Relaxed structures from a DFT study of Ag on Ta's site at the 1/2⟨111⟩ edge dislocation in Ta (Im-3m)

They can include metastable forms and reference structures, such as a clean host or a free molecule. Learned potentials proposed many of the starting structures, and made any amorphous part.

The defect in the perfect supercell (AgTa215), relaxed in PBEsol with the first 40 atoms held:
216
Lattice="22.7373 0 0 11.3687 20.8855 4.0194 0 0 8.0389" pbc="T T T"
Ta 14.211 0 0
Ta 15.158 0 2.68
Ta 15.158 9.283 2.68
Ta 9.474 13.924 2.68
Ta 12.316 13.924 2.68
Ta 15.158 13.924 2.68
Ta 18 13.924 2.68
Ta 14.211 2.321 4.019
Ta 14.211 6.962 4.019
Ta 14.211 11.603 4.019
Ta 22.737 16.244 4.019
Ta 25.58 16.244 4.019
Ta 28.422 16.244 4.019
Ta 13.263 0 5.359
Ta 13.263 9.283 5.359
Ta 10.421 13.924 5.359
Ta 13.263 13.924 5.359
Ta 16.106 13.924 5.359
Ta 18.948 13.924 5.359
Ta 24.632 18.565 5.359
Ta 27.474 18.565 5.359
Ta 12.316 11.603 6.699
Ta 15.158 11.603 6.699
Ta 20.843 16.244 6.699
Ta 23.685 16.244 6.699
Ta 26.527 16.244 6.699
Ta 29.369 16.244 6.699
Ta 14.211 9.283 8.039
Ta 11.369 13.924 8.039
Ta 14.211 13.924 8.039
Ta 17.053 13.924 8.039
Ta 25.58 18.565 8.039
Ta 13.263 11.603 9.379
Ta 16.106 11.603 9.379
Ta 21.79 16.244 9.379
Ta 24.632 16.244 9.379
Ta 27.474 16.244 9.379
Ta 30.316 16.244 9.379
Ta 23.685 18.565 10.719
Ta 26.527 18.565 10.719
Ta 5.678 0.009 0.002
Ta 11.368 0 -0.001
Ta 17.054 0.001 0.001
Ta 19.898 0.003 0.002
Ta 4.743 2.312 1.347
Ta 7.568 2.323 1.339
Ta 10.417 2.319 1.339
Ta 13.264 2.321 1.339
Ta 16.105 2.32 1.339
Ta 18.949 2.322 1.343
Ta 21.799 2.326 1.341
Ta 4.741 6.964 1.342
Ta 10.416 6.962 1.34
Ta 13.265 6.961 1.34
Ta 16.105 6.962 1.34
Ta 18.949 6.963 1.343
Ta 21.799 6.96 1.342
Ta 1.887 2.282 1.361
Ta 24.623 6.996 1.355
Ta 3.785 0.011 2.675
Ta 9.473 0.001 2.679
Ta 12.314 0 2.679
Ta 18.003 0.001 2.679
Ta 20.844 0.003 2.68
Ta 3.806 4.639 2.727
Ta 6.629 4.64 2.663
Ta 9.47 4.64 2.681
Ta 12.316 4.641 2.678
Ta 15.158 4.641 2.68
Ta 18.006 4.643 2.682
Ta 20.855 4.641 2.677
Ta 23.685 4.64 2.672
Ta 6.639 9.287 2.685
Ta 9.473 9.281 2.679
Ta 12.314 9.282 2.679
Ta 18.002 9.283 2.68
Ta 20.842 9.282 2.68
Ta 23.684 9.286 2.682
Ta 26.526 9.271 2.674
Ta 20.842 13.925 2.68
Ta 23.685 13.923 2.682
Ta 26.527 13.923 2.679
Ta 29.369 13.922 2.68
Ta 2.842 2.326 4.021
Ta 5.672 2.329 4.021
Ta 8.521 2.321 4.018
Ta 11.368 2.321 4.019
Ta 17.054 2.322 4.019
Ta 19.9 2.322 4.021
Ta 22.749 2.33 4.019
Ta 5.673 6.952 4.019
Ta 8.521 6.96 4.018
Ta 11.368 6.961 4.019
Ta 17.054 6.961 4.02
Ta 19.9 6.962 4.021
Ta 22.75 6.953 4.018
Ta 25.579 6.957 4.018
Ta 8.525 11.601 4.018
Ta 11.369 11.604 4.02
Ta 17.053 11.605 4.019
Ta 19.896 11.603 4.02
Ta 22.737 11.603 4.019
Ta 25.579 11.598 4.019
Ta 28.419 11.602 4.019
Ta 11.368 16.245 4.02
Ta 14.211 16.245 4.019
Ta 17.052 16.245 4.019
Ta 19.894 16.247 4.02
Ta 31.264 16.245 4.019
Ta 24.616 4.644 5.312
Ta 1.896 0.011 5.364
Ta 7.58 0 5.359
Ta 10.42 0 5.359
Ta 16.108 0.001 5.36
Ta 18.948 0.001 5.36
Ta 4.737 4.642 5.367
Ta 7.567 4.641 5.362
Ta 10.416 4.64 5.356
Ta 13.264 4.642 5.359
Ta 16.106 4.642 5.36
Ta 18.952 4.643 5.358
Ta 21.793 4.643 5.376
Ta 7.578 9.279 5.359
Ta 10.418 9.281 5.359
Ta 16.108 9.282 5.36
Ta 18.949 9.282 5.36
Ta 21.782 9.289 5.351
Ta 24.636 9.271 5.364
Ta 27.477 9.289 5.354
Ta 7.58 13.925 5.36
Ta 21.791 13.923 5.359
Ta 24.632 13.924 5.361
Ta 27.475 13.923 5.357
Ta 10.422 18.568 5.358
Ta 13.264 18.565 5.357
Ta 16.105 18.565 5.359
Ta 18.947 18.566 5.36
Ta 21.79 18.565 5.359
Ta 30.316 18.564 5.36
Ta 3.799 2.287 6.683
Ta 6.623 2.323 6.697
Ta 9.473 2.32 6.696
Ta 12.316 2.321 6.699
Ta 15.157 2.321 6.699
Ta 18.006 2.321 6.699
Ta 20.855 2.327 6.702
Ta 23.68 2.318 6.697
Ta 6.622 6.956 6.698
Ta 9.473 6.961 6.696
Ta 12.316 6.962 6.699
Ta 15.157 6.962 6.699
Ta 18.005 6.963 6.699
Ta 20.853 6.959 6.7
Ta 23.679 6.971 6.692
Ta 26.534 7 6.678
Ta 6.631 11.6 6.7
Ta 9.474 11.604 6.699
Ta 18.001 11.603 6.699
Ta 20.844 11.602 6.698
Ta 23.686 11.603 6.699
Ta 26.527 11.603 6.701
Ta 9.473 16.243 6.699
Ta 12.315 16.245 6.701
Ta 15.158 16.244 6.698
Ta 18 16.245 6.699
Ta 12.313 20.879 6.704
Ta 18.008 20.879 6.708
Ta 0.004 0.01 8.039
Ta 2.841 0.008 8.038
Ta 8.526 0.002 8.038
Ag 2.842 4.641 8.038
Ta 5.723 4.637 8.037
Ta 8.534 4.64 8.04
Ta 11.367 4.641 8.037
Ta 14.211 4.641 8.039
Ta 17.054 4.642 8.041
Ta 19.887 4.642 8.038
Ta 22.698 4.645 8.041
Ta 5.68 9.272 8.039
Ta 8.524 9.279 8.037
Ta 11.367 9.282 8.038
Ta 17.054 9.283 8.04
Ta 19.896 9.281 8.04
Ta 22.744 9.274 8.037
Ta 25.58 9.274 8.039
Ta 8.526 13.923 8.04
Ta 19.896 13.921 8.038
Ta 22.739 13.923 8.039
Ta 25.579 13.923 8.039
Ta 28.422 13.922 8.039
Ta 11.371 18.566 8.04
Ta 14.211 18.57 8.039
Ta 17.053 18.565 8.04
Ta 19.895 18.565 8.038
Ta 22.738 18.563 8.04
Ta 28.421 18.564 8.038
Ta 31.265 18.566 8.041
Ta 7.567 6.955 9.375
Ta 7.579 11.602 9.377
Ta 10.421 11.602 9.379
Ta 18.948 11.604 9.379
Ta 21.791 11.6 9.374
Ta 24.634 11.603 9.377
Ta 27.475 11.601 9.378
Ta 10.422 16.246 9.378
Ta 13.264 16.245 9.379
Ta 16.105 16.245 9.377
Ta 18.948 16.243 9.378
Ta 16.106 20.882 9.376
Ta 33.152 20.88 9.374
Ta 12.316 18.567 10.719
Ta 15.157 18.565 10.721
Ta 17.999 18.567 10.723
Ta 20.842 18.564 10.718
Ta 29.369 18.566 10.718
Ta 32.211 18.566 10.721
